Simulation summary

compound, symmetry, system, functional, remark, largest paramagnetic-state d-shell local moment at long times [μB], max. instantaneous d moment [μB]
MnFe2Ga, Fm-3m, "(110) surface, 7.9 Å film", PBEsol+DMFT, not the ground state, 2.826, 3.181